Crystal; Case; Functional; Ni 3d AO contribution to the excess-electron MO (fragmented anion) [%]; r_rms of the excess-electron orbital (fragmented anion) [Å]
gaseous Ni(N2); name: (dinitrogen)nickel; ωB97M-V//ωB97X-D3(BJ); 98; 0.8